DFT results

Q: What does PBEsol give for CuAu-I ordered InGaAs2 [P-4m2] (+2% uniaxial strain along [110])?
A: The atomic volume is 26 A^3/atom.

Task: estimate the PBE result for zinc-blende InN ((001)-plane biaxial strain: -4.5%).
Answer: strain energy 30.16 meV/atom and mean in-plane stress σ$_{∥}$ (positive = tensile) -6.938 GPa

Q: What does PBE give for Ag [Fm$\bar{3}$m]?
A: The density of states within about 0.2 eV of the Fermi energy is 0.271 states/eV per atom, the Fermi-surface average of v$_{F}$ is 14.12 10⁵ m/s, the VRH shear modulus G is 28.46 GPa, the VRH-averaged elastic modulus E is 77.47 GPa, the elastic stiffness constant C$_{11}$ is 112.8 GPa and the elastic stiffness constant C$_{12}$ is 82.67 GPa.
In the lab, it shows a shear modulus of 28 GPa (approximate), a Young's modulus of 75.8 GPa (298 K), a C11 of 124 GPa (single crystal, 300 K) and a C12 of 90.7 GPa (fcc, single crystal, 298 K, adiabatic).

Q: What does PBE give for W$_{5}$Co$_{3}$Pt$_{2}$ [P4/mmm] ([001], [100] shear strain component = +1.5%)?
A: The calculated band-gap energy is 0.0 eV.